{"formula": "α-GaN", "case": "Mn at the Ga position, charge +1, spin 3/2, about Cs symmetry, nucleus: Mn with 4 N at 1.87 to 1.91 Å, part of the defect and with the most spin", "xc": "r2SCAN on HSE06 geometries", "remark": "not checked against measurements", "quadrupole coupling eQVzz/h of ⁵⁵Mn [MHz]": 67.7}